Relaxed structures from a DFT study of an As dangling bond (backed by three Ga) near the interface of HfO2 on GaAs(110)

They can include metastable forms and reference structures, such as a clean host or a free molecule. Learned potentials proposed many of the starting structures, and made any amorphous part.

A reaction's end (As48Ga48H4Hf39O78), relaxed in r2SCAN:
217
Lattice="11.3358 0 0 0 12.0234 0 -0.0142 0.5917 27.5038" pbc="T T T"
Ga 8.227 2.154 0.107
As 7.111 8.323 0.194
As 1.258 0.099 0.297
As 6.729 4.146 0.305
Ga 2.82 2.042 0.444
As 1.311 4.03 0.429
Ga 8.634 10.221 0.489
Ga 2.679 10.152 0.579
Ga 8.689 6.65 0.674
As 1.303 8.078 0.721
Ga 2.618 6.012 0.82
H 7.892 4.974 0.914
Ga 5.841 0.146 2.19
As 9.802 2.159 2.196
Ga 5.82 8.222 2.315
Ga 0.009 0.206 2.387
As 4.247 2.047 2.449
Ga 11.311 4.056 2.445
As 4.337 10.189 2.361
Ga 5.551 4.105 2.484
As 4.341 6.215 2.489
As 9.951 10.233 2.539
As 9.996 6.144 2.611
Ga 11.293 8.226 2.721
As 7.076 0.149 4.345
Ga 8.503 2.136 4.309
As 1.416 0.174 4.423
As 1.462 4.146 4.403
As 7.074 4.132 4.415
As 7.092 8.192 4.427
Ga 2.895 10.223 4.394
Ga 2.881 2.125 4.47
Ga 2.875 6.18 4.473
Ga 8.449 6.161 4.51
Ga 8.502 10.201 4.494
As 1.491 8.2 4.575
As 9.93 2.167 6.334
Ga 5.693 0.164 6.372
Ga 0.026 4.166 6.394
Ga 5.684 4.157 6.448
Ga 5.676 8.194 6.432
As 4.261 10.2 6.429
Ga 0.014 0.166 6.451
As 4.271 2.155 6.477
As 4.283 6.171 6.48
As 9.93 6.167 6.462
Ga 0.014 8.181 6.534
As 9.938 10.183 6.487
Ga 8.519 2.174 8.354
As 1.458 4.18 8.38
As 7.091 8.194 8.447
Ga 2.837 10.204 8.444
As 7.117 12.178 8.366
Ga 2.845 2.156 8.475
As 7.092 4.169 8.452
Ga 2.87 6.183 8.494
Ga 8.508 6.18 8.462
As 1.448 8.174 8.514
Ga 8.54 10.177 8.499
As 1.409 12.195 8.485
As 9.978 2.198 10.334
Ga 5.676 12.186 10.342
Ga 0.064 4.195 10.368
Ga 5.631 4.171 10.444
Ga 5.649 8.229 10.439
As 4.239 2.149 10.487
As 4.263 6.202 10.521
As 9.932 6.169 10.454
Ga 0.055 8.139 10.534
As 4.202 10.212 10.466
As 9.995 10.155 10.508
Ga 0.023 12.201 10.541
As 7.277 12.184 12.209
Ga 8.498 2.276 12.252
As 1.521 4.171 12.336
As 7.031 4.191 12.441
Ga 8.386 6.213 12.361
As 7.024 8.229 12.445
Ga 8.569 10.121 12.497
Ga 2.744 10.209 12.497
Ga 2.907 2.13 12.586
As 1.458 8.115 12.573
As 1.366 12.229 12.64
Ga 2.973 6.143 12.652
Ga 5.675 12.108 13.936
As 10.014 2.337 14.207
Ga 11.321 4.498 14.155
As 9.668 6.244 14.413
Ga 11.178 8.197 14.419
As 4.16 10.232 14.415
Ga 5.693 4.167 14.529
Ga 5.652 8.248 14.504
As 4.341 2.069 14.57
Ga 11.124 12.228 14.63
As 9.791 10.193 14.682
As 4.297 6.189 14.756
H 8.96 2.392 15.293
O 1.158 5.057 15.433
O 6.497 11.698 15.595
H 6.614 8.473 15.713
O 7.022 4.141 15.961
O 0.407 8.025 16.318
O 0.081 0.731 16.517
Hf 4.372 11.947 16.617
Hf 8.329 5.632 16.738
Hf 1.568 6.265 16.826
O 8.663 7.913 17.218
O 9.07 3.838 17.309
Hf 10.245 9.083 17.328
O 6.532 6.322 17.438
Hf 7.235 11.63 17.386
O 3.086 1.208 17.474
O 5.858 1.215 17.469
O 2.738 10.77 17.481
Hf 10.393 2.348 17.648
Hf 6.93 2.885 17.626
O 3.244 7.506 17.636
O 8.533 1.33 17.698
O 2.893 4.934 17.714
O 5.379 10.529 17.771
O 8.982 10.675 17.822
O 5.098 3.803 17.861
Hf 4.641 5.96 18.017
O 0.238 5.548 18.051
Hf 1.298 12.206 18.061
O 1.082 2.483 18.205
Hf 3.214 3.038 18.386
Hf 3.711 9.316 18.479
O 8.718 5.969 18.75
O 0.078 10.434 18.669
Hf 7.431 7.594 18.935
O 10.812 0.951 19.139
O 10.631 7.955 19.052
O 5.287 7.784 19.244
O 7.248 11.815 19.496
Hf 10.55 5.948 19.645
Hf 9.322 11.717 19.609
O 7.166 3.246 19.666
O 10.419 3.479 19.68
O 2.16 9.088 19.861
O 7.7 9.299 19.896
O 1.934 0.69 19.988
O 4.353 2.162 20.044
O 4.922 5.253 19.989
O 2.257 3.76 20.054
O 4.215 10.381 20.222
Hf 0.721 2.424 20.442
Hf 0.168 9.17 20.367
Hf 6.284 10.502 20.662
O 7.263 6.843 20.836
Hf 8.784 3.411 20.944
O 8.929 1.269 20.986
Hf 5.536 3.472 20.973
O 0.681 6.406 21.035
O 10.133 10.612 21.083
Hf 3.493 0.608 21.244
O 9.422 5.3 21.243
Hf 5.269 6.825 21.263
O 3.297 7.084 21.462
Hf 2.272 5.177 21.555
O 5.426 12.124 21.626
O 10.039 8.042 21.684
Hf 3.126 9.184 21.746
O 5.3 8.849 21.901
O 0.155 1.295 22.093
O 0.888 3.712 22.112
O 7.228 4.354 22.134
O 4.109 4.289 22.244
O 1.139 8.934 22.227
O 7.538 10.874 22.356
O 2.887 1.89 22.578
Hf 8.193 6.28 22.59
O 3.044 11.082 22.562
O 5.935 2.335 22.719
Hf 9.2 9.588 22.742
Hf 9.659 0.906 22.879
O 9.323 3.006 22.872
Hf 0.211 7.258 23.056
O 5.894 6.513 23.181
O 1.775 5.887 23.376
O 7.748 8.281 23.368
Hf 6.253 12.295 23.422
O 9.999 6.073 23.642
Hf 0.936 2.432 23.75
O 10.038 11.154 23.801
Hf 5.81 8.683 23.937
O 3.521 8.862 23.93
Hf 4.215 3.047 23.961
Hf 7.601 3.204 24.027
O 7.908 1.159 24.07
O 10.281 8.618 24.167
O 5.521 10.628 24.306
O 4.573 0.968 24.49
O 7.819 5.346 24.506
O 10.707 1.463 24.628
Hf 3.397 11.383 24.56
O 1.719 12.471 24.659
O 2.419 3.222 24.844
O 3.996 5.053 24.765
O 0.172 4.237 24.903
O 5.912 3.549 25.026
Hf 5.797 5.712 25.154
O 0.92 7.299 25.151
Hf 2.026 5.262 25.288
O 1.008 9.898 25.325
Hf 9.821 5.115 25.407
Hf 11.313 11.688 25.404
O 5.515 7.616 25.537
Hf 2.608 8.53 25.681
O 8.813 3.401 25.823
Hf 10.787 8.615 26.06
O 3.438 10.32 26.321
O 3.09 6.738 26.444
O 9.776 6.825 26.596
O 10.05 10.44 26.599
H 3.889 2.662 26.817
As 7.039 0.628 27.497

A reaction's end (As48Ga48H4Hf39O78), relaxed in r2SCAN:
217
Lattice="11.3358 0 0 0 12.0234 0 -0.0142 0.5917 27.5038" pbc="T T T"
As 7.094 0.083 0
Ga 8.203 2.264 0.101
As 7.189 8.298 0.191
As 1.196 0.172 0.274
As 6.931 4.385 0.281
Ga 2.846 2.057 0.431
As 1.354 4.048 0.454
Ga 2.552 10.199 0.51
Ga 8.652 10.228 0.51
Ga 8.489 6.264 0.59
As 1.305 8.079 0.729
Ga 2.662 6.032 0.801
Ga 5.942 0.235 2.183
As 9.813 2.191 2.199
Ga 6.173 7.875 2.313
H 4.708 9.072 2.346
Ga -0.002 0.245 2.395
As 4.313 2.106 2.42
Ga 5.691 4.147 2.394
As 4.13 10.498 2.363
Ga 11.313 4.095 2.456
As 9.954 6.142 2.534
As 4.371 6.195 2.499
As 9.981 10.246 2.546
Ga 11.258 8.193 2.703
Ga 8.534 2.164 4.312
As 7.106 0.164 4.365
As 1.403 0.259 4.437
As 7.095 4.149 4.422
As 1.487 4.178 4.399
Ga 2.931 2.179 4.45
Ga 8.525 6.135 4.507
Ga 2.899 6.206 4.493
As 7.163 8.194 4.495
Ga 8.548 10.23 4.497
Ga 2.799 10.28 4.468
As 1.479 8.208 4.554
Ga 5.702 0.182 6.377
As 9.936 2.201 6.351
Ga 0.061 4.18 6.399
Ga 5.705 4.169 6.447
As 4.265 10.218 6.429
Ga 0.018 0.21 6.473
As 4.287 2.174 6.478
As 4.296 6.179 6.495
As 9.965 6.178 6.475
Ga 0.035 8.197 6.537
Ga 5.67 8.202 6.452
As 9.965 10.207 6.497
Ga 8.524 2.195 8.365
As 1.476 4.19 8.391
As 7.103 8.212 8.449
As 7.128 12.193 8.369
As 1.423 0.187 8.495
Ga 2.861 2.169 8.48
As 7.1 4.188 8.457
Ga 2.879 6.196 8.508
Ga 8.519 6.194 8.46
As 1.461 8.188 8.519
Ga 2.848 10.216 8.454
Ga 8.555 10.195 8.502
As 9.985 2.207 10.34
Ga 5.688 12.196 10.348
Ga 0.071 4.204 10.371
Ga 5.638 4.183 10.449
Ga 5.66 8.239 10.444
As 4.252 2.159 10.49
As 4.273 6.214 10.529
As 9.939 6.179 10.454
Ga 0.061 8.149 10.537
As 4.213 10.223 10.472
As 10.004 10.165 10.512
Ga 0.032 12.212 10.547
As 7.284 12.191 12.215
Ga 8.504 2.283 12.257
As 1.528 4.177 12.335
As 7.037 4.197 12.442
Ga 8.392 6.218 12.362
As 7.033 8.235 12.448
Ga 8.576 10.128 12.501
Ga 2.745 10.213 12.499
Ga 2.913 2.136 12.587
As 1.461 8.119 12.575
As 1.371 12.235 12.644
Ga 2.977 6.15 12.659
Ga 5.674 12.111 13.937
As 10.022 2.341 14.207
Ga 11.326 4.502 14.153
As 9.671 6.243 14.413
Ga 11.178 8.198 14.422
As 4.163 10.232 14.412
Ga 5.694 4.168 14.526
Ga 5.656 8.249 14.504
As 4.342 2.072 14.57
Ga 11.123 12.228 14.631
As 9.792 10.194 14.682
As 4.304 6.19 14.756
H 8.969 2.399 15.294
O 1.167 5.066 15.423
O 6.492 11.694 15.594
H 6.617 8.477 15.713
O 7.02 4.134 15.954
O 0.4 8.025 16.319
O 0.074 0.724 16.514
Hf 4.363 11.939 16.62
Hf 8.323 5.626 16.739
Hf 1.556 6.261 16.833
O 8.656 7.899 17.215
O 9.06 3.831 17.308
Hf 10.235 9.072 17.335
O 6.522 6.311 17.43
Hf 7.229 11.624 17.385
O 3.073 1.201 17.468
O 5.845 1.206 17.47
O 2.726 10.761 17.479
Hf 10.382 2.341 17.648
Hf 6.917 2.877 17.619
O 3.229 7.498 17.631
O 8.521 1.323 17.686
O 2.88 4.928 17.717
O 5.084 3.794 17.848
O 5.368 10.52 17.768
O 8.974 10.666 17.812
O 0.216 5.536 18.041
Hf 4.632 5.952 18.015
Hf 1.288 12.198 18.059
O 1.073 2.475 18.203
Hf 3.202 3.03 18.385
Hf 3.699 9.304 18.477
O 8.706 5.959 18.748
O 0.06 10.427 18.679
Hf 7.414 7.581 18.934
O 10.802 0.941 19.133
O 10.623 7.944 19.056
O 5.274 7.773 19.235
O 7.243 11.797 19.492
Hf 10.539 5.935 19.645
Hf 9.318 11.697 19.607
O 7.151 3.231 19.655
O 10.411 3.469 19.676
O 2.145 9.076 19.86
O 7.697 9.286 19.886
O 1.925 0.68 19.983
O 4.339 2.15 20.036
O 4.915 5.241 19.982
O 2.245 3.752 20.055
O 4.203 10.365 20.217
Hf 0.712 2.413 20.441
Hf 0.156 9.158 20.377
Hf 6.275 10.481 20.654
O 7.246 6.832 20.831
Hf 8.77 3.396 20.932
O 8.921 1.254 20.973
Hf 5.524 3.46 20.968
O 0.664 6.391 21.038
O 10.123 10.605 21.093
Hf 3.485 0.597 21.238
O 9.402 5.287 21.232
Hf 5.254 6.803 21.272
O 3.281 7.069 21.455
Hf 2.256 5.166 21.56
O 5.416 12.105 21.614
O 10.033 8.038 21.689
Hf 3.117 9.169 21.741
O 5.285 8.83 21.895
O 0.151 1.278 22.086
O 0.876 3.697 22.116
O 7.211 4.335 22.118
O 4.098 4.282 22.241
O 1.131 8.919 22.232
O 7.525 10.851 22.346
O 2.877 1.874 22.576
Hf 8.171 6.262 22.585
O 3.033 11.068 22.554
O 5.918 2.314 22.704
Hf 9.185 9.57 22.749
Hf 9.653 0.89 22.866
O 9.312 2.987 22.856
Hf 0.195 7.249 23.069
O 5.879 6.496 23.18
O 1.766 5.883 23.382
O 7.735 8.262 23.362
Hf 6.243 12.271 23.41
O 9.988 6.049 23.621
Hf 0.929 2.412 23.751
O 10.019 11.137 23.804
Hf 5.796 8.652 23.938
O 3.51 8.848 23.933
Hf 4.209 3.038 23.958
Hf 7.586 3.179 24.011
O 7.898 1.133 24.051
O 10.253 8.598 24.188
O 5.514 10.607 24.301
O 4.568 0.954 24.483
O 7.803 5.32 24.485
Hf 3.392 11.378 24.548
O 10.695 1.445 24.613
O 1.703 12.446 24.663
O 2.412 3.206 24.842
O 3.991 5.032 24.783
O 0.171 4.219 24.912
O 5.905 3.52 25.016
Hf 5.801 5.676 25.198
O 0.897 7.286 25.161
Hf 2.02 5.246 25.291
O 0.968 9.875 25.334
Hf 9.799 5.083 25.381
Hf 11.284 11.664 25.398
O 5.546 7.595 25.544
Hf 2.568 8.531 25.667
O 8.803 3.358 25.781
Hf 10.739 8.574 26.091
O 3.397 10.332 26.317
O 3.093 6.751 26.429
O 9.779 6.765 26.565
O 10.036 10.427 26.612
H 3.893 2.614 26.79

A reaction's end (As48Ga48H4Hf39O78), relaxed in r2SCAN:
217
Lattice="11.3358 0 0 0 12.0234 0 -0.0142 0.5917 27.5038" pbc="T T T"
As 7.082 0.131 0.003
Ga 8.21 2.293 0.115
As 7.192 8.365 0.15
As 1.273 0.094 0.303
As 6.943 4.43 0.281
Ga 2.813 2.055 0.423
As 1.188 3.967 0.387
Ga 8.669 10.289 0.466
Ga 8.469 6.335 0.606
Ga 2.704 10.153 0.56
As 1.299 8.095 0.728
Ga 2.456 5.96 0.759
Ga 5.865 0.229 2.177
As 9.809 2.17 2.214
H 4.793 7.269 2.265
Ga 6.161 8.649 2.284
Ga 0.025 0.229 2.394
As 4.291 2.13 2.408
Ga 5.743 4.115 2.383
As 4.344 10.27 2.369
Ga 11.269 4.092 2.471
As 4.1 5.921 2.522
As 9.946 6.165 2.529
As 9.964 10.261 2.539
Ga 11.25 8.215 2.702
Ga 8.523 2.154 4.318
As 1.451 0.206 4.417
As 7.08 0.177 4.352
Ga 2.926 2.161 4.45
As 1.435 4.133 4.424
As 7.098 4.16 4.427
Ga 2.903 10.24 4.412
Ga 8.507 6.162 4.48
As 7.139 8.208 4.463
Ga 8.536 10.248 4.507
Ga 2.78 6.179 4.583
As 1.467 8.23 4.558
Ga 5.704 0.188 6.377
As 9.929 2.175 6.353
Ga 0.016 4.169 6.419
Ga 5.692 4.174 6.447
Ga 5.668 8.226 6.441
As 4.264 10.227 6.441
Ga 0.044 0.196 6.452
As 4.281 2.177 6.478
As 4.291 6.192 6.498
As 9.943 6.187 6.463
Ga 0.022 8.203 6.54
As 9.961 10.214 6.499
Ga 8.521 2.185 8.368
As 1.466 4.197 8.389
As 7.1 8.21 8.442
As 7.119 12.192 8.375
As 1.42 0.19 8.493
Ga 2.855 2.175 8.479
As 7.099 4.186 8.451
Ga 2.876 6.201 8.513
Ga 8.516 6.195 8.459
As 1.453 8.192 8.519
Ga 2.841 10.22 8.458
Ga 8.548 10.198 8.504
As 9.983 2.212 10.342
Ga 0.07 4.209 10.375
Ga 5.639 4.184 10.446
Ga 5.658 8.242 10.44
Ga 5.68 12.198 10.352
As 4.247 2.164 10.49
As 4.272 6.215 10.53
As 9.936 6.182 10.453
Ga 0.058 8.152 10.54
As 4.209 10.224 10.474
As 10.001 10.168 10.511
Ga 0.028 12.216 10.547
As 7.283 12.195 12.214
Ga 8.503 2.286 12.26
As 1.527 4.181 12.339
As 7.037 4.201 12.442
Ga 8.392 6.222 12.362
As 7.033 8.239 12.444
Ga 8.576 10.132 12.502
Ga 2.745 10.217 12.502
Ga 2.912 2.141 12.59
As 1.461 8.123 12.576
As 1.371 12.239 12.643
Ga 2.978 6.154 12.66
Ga 5.677 12.116 13.94
As 10.022 2.344 14.209
Ga 11.326 4.505 14.157
As 9.672 6.249 14.413
Ga 11.181 8.202 14.424
As 4.166 10.237 14.413
Ga 5.697 4.173 14.53
Ga 5.659 8.254 14.502
As 4.345 2.077 14.571
Ga 11.125 12.232 14.633
As 9.794 10.198 14.682
As 4.305 6.196 14.755
H 8.968 2.401 15.295
O 1.166 5.068 15.429
O 6.498 11.699 15.595
H 6.625 8.479 15.707
O 7.026 4.141 15.957
O 0.407 8.029 16.32
O 0.083 0.729 16.515
Hf 4.373 11.943 16.621
Hf 8.33 5.633 16.741
Hf 1.568 6.266 16.834
O 8.664 7.905 17.218
O 9.07 3.837 17.308
Hf 10.244 9.078 17.337
O 6.531 6.319 17.434
Hf 7.238 11.63 17.387
O 3.083 1.205 17.469
O 5.856 1.213 17.47
O 2.738 10.766 17.482
Hf 6.93 2.883 17.623
O 3.242 7.503 17.636
O 8.531 1.328 17.691
Hf 10.392 2.347 17.651
O 2.894 4.933 17.712
O 5.379 10.525 17.768
O 8.983 10.673 17.815
O 5.098 3.801 17.854
O 0.234 5.545 18.05
Hf 4.644 5.958 18.023
Hf 1.298 12.202 18.061
O 1.083 2.48 18.203
Hf 3.216 3.034 18.383
Hf 3.712 9.31 18.48
O 0.073 10.431 18.675
O 8.716 5.964 18.752
Hf 7.427 7.588 18.94
O 10.812 0.947 19.135
O 10.63 7.951 19.058
O 5.288 7.78 19.241
O 7.25 11.803 19.494
Hf 10.549 5.943 19.649
Hf 9.326 11.706 19.61
O 7.165 3.238 19.66
O 10.421 3.475 19.677
O 2.158 9.085 19.861
O 7.711 9.293 19.894
O 1.937 0.685 19.984
O 4.352 2.156 20.037
O 2.26 3.76 20.049
O 4.93 5.248 19.987
O 4.219 10.369 20.221
Hf 0.725 2.421 20.438
Hf 0.168 9.165 20.376
Hf 6.288 10.488 20.662
O 7.261 6.839 20.839
Hf 8.783 3.404 20.94
O 8.93 1.261 20.978
Hf 5.536 3.464 20.971
O 0.677 6.402 21.038
O 10.136 10.611 21.09
Hf 3.497 0.602 21.239
O 9.417 5.294 21.24
Hf 5.271 6.809 21.279
O 3.296 7.077 21.451
Hf 2.27 5.175 21.552
O 5.429 12.113 21.618
O 10.043 8.044 21.691
Hf 3.13 9.174 21.743
O 5.3 8.836 21.904
O 0.158 1.29 22.084
O 0.89 3.709 22.105
O 7.226 4.344 22.127
O 4.111 4.291 22.242
O 1.143 8.927 22.231
O 7.542 10.866 22.351
O 2.89 1.884 22.571
Hf 8.186 6.27 22.595
O 3.049 11.073 22.558
O 5.931 2.323 22.709
Hf 9.198 9.579 22.75
Hf 9.663 0.896 22.87
O 9.326 2.993 22.863
Hf 0.206 7.258 23.069
O 5.895 6.504 23.189
O 1.785 5.896 23.377
O 7.748 8.273 23.374
Hf 6.255 12.283 23.414
O 9.997 6.067 23.633
Hf 0.935 2.426 23.743
O 10.043 11.145 23.798
Hf 5.807 8.658 23.948
O 3.519 8.845 23.932
Hf 4.221 3.042 23.957
Hf 7.605 3.19 24.023
O 7.911 1.143 24.058
O 10.273 8.615 24.184
O 5.524 10.614 24.297
O 4.577 0.959 24.485
O 7.819 5.33 24.5
O 10.713 1.449 24.618
Hf 3.406 11.374 24.553
O 1.728 12.457 24.659
O 2.421 3.21 24.835
O 4 5.039 24.781
O 0.176 4.222 24.864
O 5.917 3.529 25.019
Hf 5.808 5.681 25.199
O 0.899 7.286 25.164
Hf 2.024 5.245 25.275
O 1.005 9.878 25.327
Hf 9.823 5.098 25.398
Hf 11.32 11.669 25.391
O 5.525 7.596 25.552
Hf 2.589 8.524 25.673
O 8.822 3.377 25.796
Hf 10.751 8.585 26.089
O 3.441 10.308 26.316
O 3.066 6.726 26.45
O 9.764 6.804 26.566
O 10.063 10.45 26.603
H 3.873 2.679 26.794

A reaction's end (As48Ga48H4Hf39O78), relaxed in r2SCAN:
217
Lattice="11.3358 0 0 0 12.0234 0 -0.0142 0.5917 27.5038" pbc="T T T"
Ga 8.21 2.272 0.11
As 1.251 0.109 0.303
As 6.896 4.374 0.286
Ga 2.834 2.051 0.437
As 1.323 4.042 0.433
Ga 8.693 10.378 0.485
Ga 8.5 6.165 0.629
Ga 2.659 10.155 0.576
As 1.291 8.081 0.718
As 7.337 8.322 0.652
Ga 2.626 6.03 0.8
Ga 5.847 0.189 2.201
As 9.816 2.179 2.198
Ga 0.02 0.232 2.404
As 4.299 2.121 2.417
Ga 5.66 4.176 2.416
As 4.31 10.244 2.372
Ga 11.309 4.089 2.46
As 4.319 6.209 2.503
Ga 5.699 8.242 2.504
As 9.95 6.142 2.562
As 9.962 10.254 2.557
Ga 11.254 8.202 2.698
Ga 8.516 2.16 4.307
As 1.434 0.215 4.428
As 7.08 0.172 4.352
Ga 2.92 2.163 4.446
As 1.465 4.156 4.411
As 7.08 4.15 4.423
Ga 2.869 10.242 4.405
Ga 2.858 6.189 4.489
Ga 8.473 6.157 4.507
As 7.105 8.199 4.498
Ga 8.499 10.224 4.507
As 1.468 8.21 4.554
As 9.929 2.184 6.341
Ga 5.69 0.176 6.375
Ga 0.03 4.177 6.4
Ga 5.684 4.172 6.448
As 4.255 10.211 6.431
Ga 0.022 0.192 6.454
As 4.275 2.17 6.477
As 4.28 6.186 6.488
As 9.938 6.182 6.467
Ga 0.018 8.196 6.532
Ga 5.674 8.208 6.48
As 9.947 10.203 6.489
Ga 8.516 2.186 8.358
As 1.459 4.19 8.387
Ga 2.837 10.215 8.449
As 7.117 12.187 8.368
As 1.411 0.183 8.491
Ga 2.847 2.168 8.475
As 7.092 4.182 8.453
Ga 2.869 6.193 8.501
Ga 8.511 6.19 8.464
As 1.448 8.186 8.514
As 7.097 8.206 8.476
Ga 8.545 10.191 8.503
As 9.976 2.206 10.338
Ga 5.677 12.194 10.345
Ga 0.064 4.202 10.372
Ga 5.632 4.18 10.445
As 4.241 2.158 10.487
As 4.264 6.21 10.527
As 9.932 6.176 10.457
Ga 0.055 8.146 10.535
Ga 5.65 8.238 10.46
As 4.203 10.22 10.471
As 9.997 10.163 10.513
Ga 0.023 12.211 10.545
As 7.276 12.188 12.213
Ga 8.497 2.28 12.256
As 1.522 4.174 12.337
As 7.031 4.196 12.441
Ga 8.386 6.217 12.364
As 7.026 8.234 12.462
Ga 8.57 10.127 12.501
Ga 2.741 10.213 12.498
Ga 2.909 2.135 12.587
As 1.457 8.118 12.573
As 1.367 12.235 12.641
Ga 2.972 6.147 12.656
Ga 5.671 12.109 13.938
As 10.016 2.337 14.208
Ga 11.322 4.497 14.155
As 9.671 6.242 14.414
Ga 11.178 8.198 14.419
As 4.156 10.234 14.415
Ga 5.693 4.166 14.528
Ga 5.649 8.252 14.516
As 4.339 2.07 14.573
Ga 11.126 12.227 14.63
As 9.792 10.194 14.684
As 4.299 6.188 14.759
H 8.963 2.393 15.295
O 1.161 5.055 15.431
O 6.492 11.691 15.595
H 6.599 8.481 15.733
O 7.024 4.135 15.956
O 0.405 8.023 16.318
O 0.082 0.727 16.516
Hf 4.37 11.94 16.62
Hf 8.329 5.625 16.737
Hf 1.564 6.261 16.827
O 8.662 7.904 17.215
O 9.068 3.831 17.309
Hf 10.242 9.075 17.331
O 6.53 6.312 17.432
Hf 7.236 11.624 17.383
O 3.084 1.201 17.475
O 5.856 1.207 17.469
O 2.734 10.762 17.481
Hf 10.392 2.342 17.645
Hf 6.926 2.879 17.62
O 3.236 7.501 17.632
O 8.532 1.323 17.69
O 2.888 4.929 17.715
O 5.376 10.523 17.776
O 8.982 10.669 17.816
O 5.094 3.794 17.852
O 0.231 5.541 18.047
Hf 4.637 5.955 18.012
Hf 1.297 12.201 18.062
O 1.082 2.478 18.205
Hf 3.211 3.033 18.385
Hf 3.707 9.307 18.478
O 8.716 5.963 18.747
O 0.071 10.431 18.677
Hf 7.422 7.584 18.931
O 10.811 0.947 19.135
O 10.632 7.949 19.055
O 5.279 7.773 19.234
O 7.251 11.806 19.492
Hf 10.548 5.942 19.644
Hf 9.326 11.706 19.605
O 7.159 3.233 19.659
O 10.42 3.475 19.678
O 2.155 9.078 19.864
O 7.698 9.289 19.886
O 1.931 0.681 19.99
O 4.346 2.149 20.043
O 4.918 5.24 19.982
O 2.256 3.756 20.056
O 4.204 10.379 20.22
Hf 0.721 2.419 20.44
Hf 0.165 9.164 20.374
Hf 6.28 10.49 20.648
O 7.252 6.832 20.829
Hf 8.779 3.402 20.933
O 8.931 1.261 20.977
Hf 5.531 3.461 20.969
O 0.672 6.394 21.043
O 10.133 10.612 21.09
Hf 3.492 0.595 21.244
O 9.41 5.293 21.233
Hf 5.261 6.804 21.265
O 3.288 7.073 21.451
Hf 2.266 5.172 21.56
O 5.426 12.112 21.619
O 10.045 8.044 21.686
Hf 3.125 9.17 21.743
O 5.293 8.834 21.879
O 0.163 1.286 22.09
O 0.889 3.704 22.116
O 7.219 4.343 22.121
O 4.108 4.286 22.246
O 1.14 8.926 22.236
O 7.536 10.86 22.343
O 2.893 1.873 22.586
Hf 8.18 6.268 22.582
O 3.057 11.065 22.574
O 5.932 2.321 22.711
Hf 9.197 9.58 22.743
Hf 9.666 0.897 22.868
O 9.324 2.996 22.858
Hf 0.202 7.253 23.067
O 5.871 6.509 23.185
O 7.743 8.271 23.342
O 1.78 5.895 23.384
Hf 6.259 12.276 23.411
O 9.994 6.056 23.621
Hf 0.941 2.424 23.75
O 10.032 11.145 23.804
Hf 5.803 8.653 23.917
O 3.535 8.817 23.94
Hf 4.224 3.047 23.963
Hf 7.598 3.187 24.011
O 7.912 1.141 24.054
O 10.255 8.603 24.186
O 5.537 10.606 24.308
O 4.59 0.962 24.495
O 7.812 5.33 24.485
O 10.71 1.453 24.619
Hf 3.411 11.392 24.563
O 1.718 12.451 24.671
O 2.424 3.219 24.839
O 4.007 5.047 24.79
O 0.181 4.226 24.897
O 5.92 3.535 25.02
Hf 5.819 5.687 25.202
O 0.884 7.28 25.171
Hf 2.033 5.257 25.292
O 0.962 9.88 25.33
Hf 9.815 5.092 25.383
Hf 11.303 11.676 25.403
O 5.686 7.625 25.569
Hf 2.554 8.542 25.667
O 8.815 3.375 25.788
Hf 10.733 8.58 26.09
O 3.42 10.317 26.314
O 3.114 6.773 26.425
O 9.739 6.789 26.57
O 10.011 10.435 26.605
H 3.88 2.624 26.791
H 6.419 8.888 26.963
As 7.035 0.707 27.5
